bare Rh(111), surface Rh atom (bonded to 9 Rh, and to 2 C of the adsorbate; 0.2 Å above the adsorbate-free surface's top heavy atom; one of 2 alike) beside intact adsorbed thiophene, coverage 1.01 per nm²
functional: r2SCAN on r2SCAN+rVV10 geometries
remark: at best metastable, as a reacted form is lower
Bader atomic charge q(Rh) in the electronic ground state: 0.07 e
Bader charge on core-ionised Rh, counting the hole's positive charge: -0.05 e